Simulation summary

crystal, symmetry, method, remark, result
Hg1 O8 Rh1 S2, P-1, r2SCAN, -, m*_DOS (electrons) 4.6 m_0; CB effective density of states at 300 K 2.5e+20 cm^-3; separation between the lowest conduction band and the next one of the same spin 0.70 eV; effective hole mass 9.4 m_0; hole DOS mass mdh 13 m_0; effective valence band density of states (300 K) 1.2e+21 cm^-3
Sc2GaSn, P21/m, r2SCAN, -, Sc-3d N(EF) per eV per Sc atom 1.02; Ga-4s N(EF) per eV per Ga atom 0.009; Ga-4p N(EF) per eV per Ga atom 0.29; Sn-5s N(EF) per eV per Sn atom 0.008; Sn-5p N(EF) per eV per Sn atom 0.22
Ca1 Pb3 S4, Cmmm, r2SCAN shifted to the HSE06 gap + SOC, -, computed onset–gap separation (E_onset − E_gap) 0.04 eV; direct absorption edge (α = 10 μm⁻¹) 1.66 eV; direct optical absorption coefficient α at λ = 589 nm 18 per μm; theoretical maximum power conversion efficiency of a 0.5 μm thick solar cell from direct absorption 7.0 %
In1 Ir1 Se3, R-3, r2SCAN+rVV10, -, modulus of elasticity in shear 25.0 GPa; modulus of elasticity 65.2 GPa; ν 0.30; D_calc 7.40 g/cm^3; bulk modulus 50.2 GPa; elastic anisotropy (universal index) 1.1
In3 Se1, Cmmm, r2SCAN+rVV10, -, In-5s N(EF) per eV per In atom 0.073; In-5p N(EF) per eV per In atom 0.36; Se-4p N(EF) per eV per Se atom 0.18
Ca5Sn2Te2, Cmce, r2SCAN+rVV10, -, average Ca Bader charge 1.39 e; average Sn Bader charge -1.91 e; average Te Bader charge -1.56 e
Eu1 Na10 Sn12, I-43m, r2SCAN, -, maximum spin moment within an atomic sphere 6.87 μB
I2 Se2 Ti1, P-1, r2SCAN+rVV10, -, average Ti Bader charge 1.64 e; average Se Bader charge -0.34 e; average I Bader charge -0.47 e
Ir1 Rh1 Sc2, P4/mmm, r2SCAN, -, ε2 at 0.5 eV excluding the intraband (Drude) term 93; ε2 at 0.75 eV excluding the intraband (Drude) term 78; ε2 at 1 eV excluding the intraband (Drude) term 56; ε2 at 1.25 eV excluding the intraband (Drude) term 34; ε2 at 1.5 eV excluding the intraband (Drude) term 23; ε2 at 2 eV excluding the intraband (Drude) term 11
Ca5Ag2Ga, I4/mcm, r2SCAN, -, ε2 at 3 eV excluding the intraband (Drude) term 3.0; ε2 at 5 eV excluding the intraband (Drude) term 3.7
Cs1 S3 Ta1, Pnma, r2SCAN+rVV10, -, enthalpy of formation -1.4 eV per atom
Co1 Mg1 Mn3 O8, C2/m, HSE06, "In HSE06's run a moment on Co fell from 1.80 to 0.03 μB. In many like cases that we examined, a state that kept its moment lay lower in HSE06, so this gap may be a higher state's, and far off", computed band gap 2.8 eV
Bi2 Ge1 Te4, R-3m, r2SCAN+rVV10, -, electron effective mass in the ab plane 0.13 m_0; electron mass parallel to the c-axis 0.48 m_0
Cu1 Pd14 Ta1, P4/mmm, r2SCAN, -, V/N 15 Å3/atom
hexagonal BaVSe3, P6_3/mmc, r2SCAN, -, mean Bader atomic volume of barium 27.3 Å^3; mean Bader atomic volume of vanadium 9.9 Å^3; mean Bader atomic volume of selenium 30.0 Å^3
Ir1 Pd1 Sc1 Sn1, F-43m, HSE06, -, computed band gap 0.0 eV
Cl6 In1 Na2 Sb1, R3, HSE06, -, computed band gap 3.5 eV
Ag1 La2 N1 Ru1, P4/mmm, r2SCAN, -, DOS at the Fermi level 0.38 per eV per atom
Br8 Ga2 Pd1, C2/m, r2SCAN+rVV10, -, modulus of elasticity in shear 5.6 GPa; modulus of elasticity 14.4 GPa; ν 0.28; D_calc 4.31 g/cm^3; bulk modulus 10.0 GPa; elastic anisotropy (universal index) 1.5
Ca3 Pd4 Sn4, I-43m, r2SCAN, -, real part ε1 of the complex permittivity for 633 nm light -4.4; imaginary relative permittivity (2nk) at 633 nm 15
Ca1 Cl4 K1 Tl1, I4mm, r2SCAN shifted to the HSE06 gap + SOC, -, refractive index at 589 nm (E ⊥ c) 1.75; index of refraction along c at a wavelength of 589 nm 1.79
Si, P21/m, r2SCAN, -, minimum Si–Si interatomic distance 2.33 Å
Ni1 O6 Rh1 Sr3, R-3c, r2SCAN+U, -, on-site magnetic moment m_Ni 1.66 μB; on-site magnetic moment m_Rh -0.50 μB
SrHClF2, P21/m, r2SCAN, -, energy above the convex hull 0.0 meV per atom; cohesive energy per atom 4.27 eV per atom; D_calc 3.60 g/cm^3
Be2 Mg1 Rb2 Se4, C2/m, r2SCAN, -, enthalpy of formation -1.2 eV per atom
Ba1 Np1 S4 Tl1, I4mm, r2SCAN+rVV10, -, main component Vzz of the EFG tensor at Tl -9.40 ×10²¹ V/m²; asymmetry parameter of the electric field gradient at Tl 0.01; main component Vzz of the EFG tensor at Ba -5.44 ×10²¹ V/m²; asymmetry parameter of the electric field gradient at Ba 0.02; unsigned quadrupole coupling constant (QCC) of Ba 31.1 MHz; highest pure quadrupole resonance frequency of barium 15.5 MHz
SrPt3O6, Cmmm, r2SCAN, -, elastic stiffness constant C11 370 GPa; elastic stiffness constant C12 190 GPa; elastic stiffness constant C13 113 GPa; elastic stiffness constant C22 314 GPa; elastic stiffness constant C23 136 GPa; elastic stiffness constant C33 278 GPa
Ti3Cu4Ge4, Immm, r2SCAN, -, V/N 15 Å3/atom
H6 K2 Mg1 Ru1, P-3m1, HSE06, -, computed min. direct gap 3.62 eV; computed fundamental gap including spin–orbit effects 3.53 eV
C7H3NO4Pb, P2_1/c, r2SCAN+rVV10, -, me* 7.50 m_0
La1 Pu2 Rb3 Se6, C2/m, r2SCAN+rVV10, -, Pu–Se nearest-neighbor distance 2.95 Å; La–Se nearest-neighbor distance 3.02 Å; Rb–Se nearest-neighbor distance 3.42 Å
Cs4Ca3PuCl12, Im-3m, HSE06, -, computed band gap 1.7 eV